Computed values

Calculations on electrons in CuInZrSe3 (Cmcm) with HSE06 + SOC yield a S (300 K, doping 1e+18 cm⁻³) of -576 μV/K, a S (300 K, doping 1e+19 cm⁻³) of -382 μV/K, a S (300 K, doping 1e+20 cm⁻³) of -207 μV/K and a S (300 K, doping 1e+21 cm⁻³) of -42 μV/K.
With HSE06 + SOC, we obtain for holes in CH3NH3AsO2·H2O (P21) a S (300 K, doping 1e+18 cm⁻³) of 588 μV/K, a S (300 K, doping 1e+19 cm⁻³) of 390 μV/K, a S (300 K, doping 1e+20 cm⁻³) of 192 μV/K and a S (300 K, doping 1e+21 cm⁻³) of 34 μV/K.
Calculations on electron transport in B (#58) with r2SCAN + SOC yield a S (300 K, doping 1e+18 cm⁻³) of -564 μV/K, a S (300 K, doping 1e+19 cm⁻³) of -367 μV/K, a S (300 K, doping 1e+20 cm⁻³) of -182 μV/K and a S (300 K, doping 1e+21 cm⁻³) of -53 μV/K.
With HSE06 + SOC, we obtain for holes in Ag2 Cd1 O4 (#141) a S (300 K, doping 1e+18 cm⁻³) of 755 μV/K, a S (300 K, doping 1e+19 cm⁻³) of 556 μV/K, a S (300 K, doping 1e+20 cm⁻³) of 359 μV/K and a S (300 K, doping 1e+21 cm⁻³) of 166 μV/K.
Calculations on holes in Ag2 In2 Se1 Te3 (#5) with r2SCAN + SOC (remark: The undoped crystal's own electrons and holes change the coefficient by 10 μV/K or more up to 10¹⁸ per cm³ at 600 K and up to 10¹⁹ at 900 K, and the second set's often at heavier doping and lower temperature too. Those values, of which some even have their sign reversed, hang on the gap, and on giving electrons and holes the same relaxation time. r2SCAN usually makes a gap too narrow. HSE06 gives these bands a gap of 0.79 eV) yield a S (300 K, doping 1e+18 cm⁻³) of 419 μV/K, a S (300 K, doping 1e+19 cm⁻³) of 241 μV/K, a S (300 K, doping 1e+20 cm⁻³) of 111 μV/K and a S (300 K, doping 1e+21 cm⁻³) of 36 μV/K.
With r2SCAN + SOC, we obtain for holes in Sc2Rh5GaB2 (P4/mbm) (remark: The undoped crystal's own electrons and holes change the coefficient by 10 μV/K or more up to 10²¹ per cm³ at 300 K, up to 10²¹ at 600 K and up to 10²¹ at 900 K, and the second set's often at heavier doping and lower temperature too. Those values hang on the overlap, and on giving electrons and holes the same relaxation time. r2SCAN can close a real gap. HSE06 gives these bands no gap) a S (300 K, doping 1e+18 cm⁻³) of 23 μV/K, a S (300 K, doping 1e+19 cm⁻³) of 23 μV/K, a S (300 K, doping 1e+20 cm⁻³) of 23 μV/K and a S (300 K, doping 1e+21 cm⁻³) of 18 μV/K.
Calculations on holes in Ba2 Cu5 S6 Y1 (#12) with r2SCAN + SOC (remark: The undoped crystal's own electrons and holes change the coefficient by 10 μV/K or more up to 10¹⁸ per cm³ at 900 K, and the second set's often at heavier doping and lower temperature too. Those values hang on the gap, and on giving electrons and holes the same relaxation time. r2SCAN usually makes a gap too narrow. HSE06 gives these bands a gap of 1.83 eV) yield a S (300 K, doping 1e+18 cm⁻³) of 520 μV/K, a S (300 K, doping 1e+19 cm⁻³) of 324 μV/K, a S (300 K, doping 1e+20 cm⁻³) of 148 μV/K and a S (300 K, doping 1e+21 cm⁻³) of 52 μV/K.
With r2SCAN + SOC, we obtain for electron transport in Ca2 Sr1 Te3 (#164) a S (300 K, doping 1e+18 cm⁻³) of -485 μV/K, a S (300 K, doping 1e+19 cm⁻³) of -290 μV/K, a S (300 K, doping 1e+20 cm⁻³) of -117 μV/K and a S (300 K, doping 1e+21 cm⁻³) of -30 μV/K.